CaAgZn2F8 (space group I-4m2, tetragonal) by DFT-r2SCAN -> maximum sphere-projected spin moment 0.59 μB
LiBi (space group P4/mmm) by DFT-r2SCAN -> N(EF) with SOC 0.33 per eV per atom